First-principles data

AgMgGaSe3 [Cm, no. 8]; AMSET (on HSE06's bands); mobility of electrons in the photodiode 341.4 cm²/(V s); mobility of holes in the photodiode 28.1 cm²/(V s)
stannite Cu2ZnGeS4 [I-42m]; derived from AMSET without the carriers' screening of phonons (r²SCAN's bands fitted to HSE06's, with spin-orbit coupling), and from the phonons' Boltzmann equation (r²SCAN+rVV10); peak figure of merit with electrons at 600 K for the lattice scaled from 300 K 0.117
magnesium zirconate [R3c, no. 161]; DFT-r2SCAN; formation energy -3.39 eV per atom
Pa2Co2Al [P4/mbm, no. 127]; DFT-r2SCAN; bulk modulus 143 GPa
MgZnTi2O6 [R3, no. 146]; DFT-HSE06; lattice thermal conductivity along a at 300 K by the Boltzmann equation in HSE06 6.24 W/(m K); lattice thermal conductivity along b at 300 K by the Boltzmann equation in HSE06 6.24 W/(m K); lattice thermal conductivity along c at 300 K by the Boltzmann equation in HSE06 5.30 W/(m K); free path beyond which half of the heat is carried at 300 K by the Boltzmann equation in HSE06 43.8 nm; mean lattice thermal conductivity with one isotope of each element at 300 K by the Boltzmann equation in HSE06 5.98 W/(m K); share of the heat-carrying phonons' scattering that is by four-phonon collisions at 300 K by the Boltzmann equation in HSE06 11.0 %
Ho2Ge2O7 [Fd-3m], element: Ho; r²SCAN, harmonic; root-mean-square displacement of Ho along one axis at 298 K by r2SCAN 0.069 Å
Ta4N5 [I4/m]; r²SCAN+rVV10; density 13.19 g/cm³; energy above competing phases 40 meV/atom; cohesive energy 7.66 eV/atom; states at Fermi level 0.16 per eV per atom
V3Te [Pm-3n]; r²SCAN, from the Fermi surface; mean plasma frequency 3.80 eV
Ti3SnO8 [Cmmm, no. 65]; PBE0; electronic permittivity 5.34; lowest optical vibration at Γ -61 cm⁻¹; highest vibration at Γ, with the longitudinal shift 826 cm⁻¹
Hf6CoBi2 [P-62m, no. 189]; DFT-r2SCAN; formation energy -0.27 eV per atom
Ge2Te3 [P-31m, no. 162]; r²SCAN, from the optical spectrum; plasma energy of the free electrons 2.96 eV
quadruple perovskite SmCu3Fe4O12; r²SCAN+U (remark: 4f moments left out); magnetic moment 0.00 μB per atom
Ag2ZnGeTe4 [I-4, no. 82]; HSE06, with r²SCAN's spin-orbit correction; calculated band gap in the photodiode 0.74 eV
Li3YSb2 [P-3m1, no. 164]; DFT-r2SCAN; density 4.57 g/cm³; energy above competing phases -15 meV/atom; cohesive energy 3.30 eV/atom
CuTi2O2(PO4)2 [P21/c]; r²SCAN+U; density 3.59 g/cm³; energy above competing phases -2 meV/atom; vs experiment: density 3.71 g/cm³ (α, powder)
LiNb2Te4 [P3m1, no. 156]; r²SCAN+rVV10; formation energy -0.62 eV per atom